According to hybrid DFT (HSE06), Sr8Cd2In2Sn3Si (Fmm2) has a calculated band gap of 0.00 eV.
According to hybrid DFT (HSE06), the (100) surface of Cs2AuH5 (I4mm) (15.5 Å film) has a calculated band gap of 2.30 eV.
According to hybrid DFT (HSE06), Ta₂Ni₃(100) (P4/nmm) (slab thickness = 9.4 Å) has a calculated band gap of 0.00 eV.
According to hybrid DFT (HSE06), YNiAl₂ (Cmmm) has a calculated band gap of 0.00 eV.
According to hybrid DFT (HSE06), Ba₂CdBi₂(100) (Cmc2₁) (slab thickness = 10.0 Å) has a calculated band gap of 0.75 eV.
At the WC level, LiSrBi(100) (Pnma) (slab thickness = 16.2 Å) (remark: doubtful: the cells may differ in a second way, such as a distortion that only some of them made, so their differences needn't come from the stated change) shows a calculated band gap of 0.47 eV.
According to HISS, Ca₄LaSe₅(100) (I4/mmm) (slab thickness = 8.3 Å) has a calculated band gap of 0.00 eV.
According to HISS, the (11-20) surface of MgPb3S4 (R-3m) (8.1 Å film) has a calculated band gap of 2.67 eV.
At the hybrid DFT (HSE06) level, the (11-20) surface of PdNiAuIn2 (P3m1) (8.7 Å film) shows a calculated band gap of 0.00 eV.
At the hybrid DFT (HSE06) level, K₂SBrCl₅ (I4mm) shows a calculated band gap of 2.70 eV.
At the DFT (PBEsol) level, the (110) surface of Co4NiIn5 (P4/mmm) (4.4 Å film) shows a calculated band gap of 0.00 eV.
At the DFT-LDA level, beta-BiFeO₃(001) (slab thickness = 10.7 Å) (remark: not the ground state) shows a calculated band gap of 0.00 eV.
According to hybrid DFT (HSE06), SrCa₂Zn₃(110) (P4/mmm) (slab thickness = 10.4 Å) has a calculated band gap of 0.00 eV.
At the DFT (r2SCAN) level, IrCu(100) (P4/nmm) (slab thickness = 10.8 Å) shows a calculated band gap of 0.00 eV.
At the vdW-DF3-opt2 level, a sheet of Re₂SSe₂Te (P1̄) (2-layer) shows a calculated band gap of 1.04 eV.
At the HSEsol level, a (001) film of ZrNb₂Mo₂ (roughly 9 angstroms thick, using the ordered phase's crystallographic axes, outermost molybdenum atoms replaced by chromium) shows a calculated band gap of 0.00 eV.